{"compound": "migration of N interstitials along the (111) twin boundary in NiSi with the MnP structure", "method": "RPBE", "remark": "not checked against measurements", "[1-10] migration barrier [eV]": 1.33, "in-plane migration barrier perpendicular to [1-10] [eV]": 1.33, "lowest-direction migration energy relative to bulk [eV]": 0.60, "migration barrier in the easiest direction minus the bulk's, plus the segregation energy [eV]": -0.35}
{"compound": "RhSi (rhodium silicide)", "space_group": "Pnma", "system": "Al_i migration, b is the shortest and c the longest lattice vector", "method": "optB86b-vdW on r2SCAN geometries", "remark": "not checked against measurements", "migration barrier Em (∥ [010]) [eV]": 0.28, "migration energy in the (100) plane [eV]": 0.59, "migration energy for three-dimensional diffusion [eV]": 1.51, "dissolution energy of Al at the rate-limiting saddle point (reference: bulk aluminum) [eV]": 2.17, "relative energy of the true interstitial configuration, referenced to the most stable configuration with the atom on a host site [eV]": 0.04, "diffusion barrier between interstitial sites, excluding paths that rest on a host atom's site [eV]": 1.91}
{"compound": "MoSi2 (molybdenum disilicide)", "space_group": "I4/mmm", "system": "vacancy-assisted rhodium migration, substitutional on the Mo site, paired with V_Mo", "method": "PBEsol on r2SCAN geometries", "remark": "not checked against measurements; an upper bound; activation energies built on it missed their lab check", "migration energy in the (001) plane [eV]": 5.99, "upper bound on the 3D migration barrier [eV]": 7.34, "energy of the highest solute–vacancy exchange transition state above the lowest-energy solute–vacancy pair [eV]": 3.87}
{"compound": "V2N", "space_group": "P-31m", "system": "Ca migration by the vacancy mechanism, on V's site, paired with a vacancy of V", "method": "RPBE on r2SCAN geometries", "remark": "not checked against measurements; activation energies built on it missed their lab check", "migration energy for three-dimensional diffusion [eV]": 3.29, "energy of the highest solute–vacancy exchange transition state above the lowest-energy solute–vacancy pair [eV]": 3.16}
{"compound": "RuAl (ruthenium aluminide)", "space_group": "Pm-3m", "system": "vacancy-assisted tungsten migration, from substitutional W on the Ru sublattice plus an Ru vacancy, the most stable pair having W on an Al site", "method": "r2SCAN meta-GGA", "remark": "not checked against measurements; an upper bound; activation energies built on it missed their lab check", "migration energy for three-dimensional diffusion [eV]": 2.66, "energy of the highest solute–vacancy exchange transition state above the lowest-energy solute–vacancy pair [eV]": 2.46}
{"compound": "cubic boron nitride", "system": "Ag_i migration, path: the lowest for long-range travel, charge +1", "method": "HSE06 hybrid DFT", "remark": "not checked against measurements", "migration barrier [eV]": 1.73, "migration volume (positive if pressure raises the barrier) [Å³]": 2.3, "biaxial strain sensitivity of the activation energy for migration, (001) plane, tension positive, signed minimum over orientations [meV/%]": -120, "highest slope of migration energy vs. tensile biaxial strain in the (001) plane among hop orientations [meV/%]": -59, "min. dE_m/dε over orientations (uniaxial stress ∥ [110], tensile ε > 0) [meV/%]": -327, "max. dE_m/dε over orientations (uniaxial stress ∥ [110], tensile ε > 0) [meV/%]": 268}
{"compound": "diffusion of the interstitial O along the coincidence interface of tetragonal MoSi2(110) with Ru(0001)", "system": "domain matching at 7:19 surface unit cells, 4.2° twist, Ru carrying strains of 1.6% and 1.3%", "method": "DFT (PBEsol)", "remark": "the same calculation in r2SCAN missed its lab check; an idealized interface", "[-111] migration barrier [eV]": 1.21, "in-plane migration barrier perpendicular to [-111] [eV]": 1.21, "lowest-direction migration energy relative to bulk [eV]": 0.34, "migration barrier in the easiest direction minus the bulk's, plus the segregation energy [eV]": -1.16}
{"compound": "Ti2AlN", "space_group": "P63/mmc", "system": "In migration by the vacancy mechanism, on Al's site, paired with a vacancy of Al", "method": "RPBE on r2SCAN geometries", "remark": "not checked against measurements; activation energies built on it missed their lab check", "migration energy in the (001) plane [eV]": 0.70, "energy of the highest solute–vacancy exchange transition state above the lowest-energy solute–vacancy pair [eV]": 0.60}
{"compound": "diffusion of the B interstitial or interstitialcy along the Σ5 (210)[001] symmetric tilt grain boundary in diamond-cubic Si", "system": "charge state +1", "method": "DFT (PBEsol)", "remark": "not checked against measurements; no finite-size charge correction", "[001] migration barrier [eV]": 1.34, "[1-20] migration barrier [eV]": 1.34, "lowest-direction migration energy relative to bulk [eV]": 0.21}
{"compound": "Mo (molybdenum)", "space_group": "Im-3m", "system": "vacancy-assisted yttrium migration, substitutional on the Mo site, paired with V_Mo", "method": "PBEsol on r2SCAN geometries", "remark": "not checked against measurements", "migration energy for three-dimensional diffusion [eV]": 1.58, "energy of the highest solute–vacancy exchange transition state above the lowest-energy solute–vacancy pair [eV]": 0.31, "solute–vacancy binding energy (positive = attractive) [eV]": 0.55}
{"compound": "Ta2C", "space_group": "P-3m1", "system": "Fe migration by the interstitial mechanism", "method": "r2SCAN meta-GGA", "remark": "not checked against measurements", "migration energy in the (001) plane [eV]": 2.83, "upper bound on the 3D migration barrier [eV]": 3.93, "dissolution energy of Fe at the rate-limiting saddle point (reference: bulk iron) [eV]": 7.41}
{"compound": "NbAl3 (niobium trialuminide)", "space_group": "I4/mmm", "system": "vacancy-assisted iron migration, substitutional on the Al site, paired with V_Al", "method": "PBEsol on r2SCAN geometries", "remark": "not checked against measurements; activation energies built on it missed their lab check", "migration energy in the (001) plane [eV]": 1.14, "upper bound on the 3D migration barrier [eV]": 1.25, "energy of the highest solute–vacancy exchange transition state above the lowest-energy solute–vacancy pair [eV]": 1.14}
{"compound": "MoN (molybdenum mononitride)", "space_group": "Pnma", "system": "Re_i migration, b < c < a", "method": "optB86b-vdW on r2SCAN geometries", "remark": "not checked against measurements; the perfect host can distort, which makes this less sure", "migration barrier Em (∥ [010]) [eV]": 3.63, "upper bound on the 3D migration barrier [eV]": 3.63, "dissolution energy of Re at the rate-limiting saddle point (reference: bulk rhenium) [eV]": 11.59}
{"compound": "diffusion of the Si self-interstitial along the coincidence interface of C54 TiSi2(001) with Ti-terminated TiN(111)", "system": "surface unit cell ratio 7:19, rotation angle 4.2°, TiN strain -3.1% and -3.6%, axis convention a < b < c", "method": "RPBE", "remark": "the same calculation in r2SCAN missed its lab check; an idealized interface; the host has moments that may be an artifact; not relaxed in its magnetic state; may depend on the cell's width; the interface was relaxed in a higher electronic state", "[110] migration barrier [eV]": 1.16, "in-plane migration barrier perpendicular to [110] [eV]": 1.16, "lowest-direction migration energy relative to bulk [eV]": 1.08, "migration barrier in the easiest direction minus the bulk's, plus the segregation energy [eV]": -1.26}
{"compound": "Nb (niobium metal)", "space_group": "Im-3m", "system": "vacancy-assisted beryllium migration, substitutional on the Nb site, paired with V_Nb", "method": "PBEsol on r2SCAN geometries", "remark": "not checked against measurements", "migration energy for three-dimensional diffusion [eV]": 0.95, "energy of the highest solute–vacancy exchange transition state above the lowest-energy solute–vacancy pair [eV]": 0.95, "solute–vacancy binding energy (positive = attractive) [eV]": 0.41}
{"compound": "ZrSi2 (zirconium disilicide)", "space_group": "Cmcm", "system": "vacancy-assisted iridium migration, on Si's site, paired with a Si vacancy, axes c < a < b", "method": "r2SCAN meta-GGA", "remark": "not checked against measurements; activation energies built on it missed their lab check", "migration barrier Em (∥ [001]) [eV]": 1.47, "in-plane (010) migration barrier, upper bound [eV]": 1.58, "upper bound on the 3D migration barrier [eV]": 1.73, "energy of the highest solute–vacancy exchange transition state above the lowest-energy solute–vacancy pair [eV]": 1.47}